Within BEEF-vdW, IrPtCuAl3 (space group Pmm2) is found to have a density of states N(E) averaged over approximately E$_{F}$ ± 0.2 eV of 0.529 states/eV per atom.
MoSn2S2Se4 (space group P3m1) (at 3 GPa) was studied in DFT (LDA), where its density of states N(E) averaged over approximately E$_{F}$ ± 0.2 eV equals 0.202 states/eV per atom.
Ni$_{3}$ScSi$_{2}$ (space group P6/mmm) was studied in DFT (r2SCAN), where its density of states N(E) averaged over approximately E$_{F}$ ± 0.2 eV equals 0.713 states/eV per atom.
V$_{4}$W$_{5}$ (space group C2/m) was studied in DFT (PBEsol), where its density of states N(E) averaged over approximately E$_{F}$ ± 0.2 eV equals 0.689 states/eV per atom.
Within rev-vdW-DF2, Mg$_{2}$S$_{2}$TeZn (space group P3m1) (lattice parameters set to Mg$_{2}$SnS$_{2}$Te values) is found to have a density of states N(E) averaged over approximately E$_{F}$ ± 0.2 eV of 0.081 states/eV per atom.
Y2Pd3ZnSi4 (space group P-4m2) (+2% biaxial strain in the (001) plane) was studied in DFT (PBEsol), where its density of states N(E) averaged over approximately E$_{F}$ ± 0.2 eV equals 0.301 states/eV per atom, its strain energy equals 5.342 meV atom⁻¹ and its average in-plane normal stress (+ tensile, − compressive) equals 2.681 GPa.
CrRu$_{3}$ (space group Pm-3m) (+1.6% [001] uniaxial strain) was studied in hybrid DFT (HSE06), where its density of states N(E) averaged over approximately E$_{F}$ ± 0.2 eV equals 0.679 states/eV per atom.
InLa$_{2}$Te (space group R-3m) was studied in r2SCAN+D3(BJ), where its density of states N(E) averaged over approximately E$_{F}$ ± 0.2 eV equals 0.510 states/eV per atom and its mean magnitude of the group velocity on the Fermi surface equals 4.462 10⁵ m/s.
HfInS$_{2}$ (space group R-3m) was studied in DFT (LDA), where its density of states N(E) averaged over approximately E$_{F}$ ± 0.2 eV equals 0.424 states/eV per atom and its mean magnitude of the group velocity on the Fermi surface equals 5.969 10⁵ m/s.
Within MVS, Ge$_{3}$PbSe$_{6}$ (space group Pm) is found to have a density of states N(E) averaged over approximately E$_{F}$ ± 0.2 eV of 0.278 states/eV per atom.
Ti4NiRh (space group P4/mmm) (-2% biaxial strain in the (001) plane) was studied in DFT (r2SCAN) (remark: doubtful: the average over energy may be far from the value at the Fermi level itself, and can even change the other way), where its density of states N(E) averaged over approximately E$_{F}$ ± 0.2 eV equals 0.649 states/eV per atom.
Co$_{2}$MoTi (space group I4/mmm) (at p = 10 GPa) was studied in DFT (PBEsol), where its density of states N(E) averaged over approximately E$_{F}$ ± 0.2 eV equals 1.047 states/eV per atom and its mean magnitude of the group velocity on the Fermi surface equals 3.571 10⁵ m/s.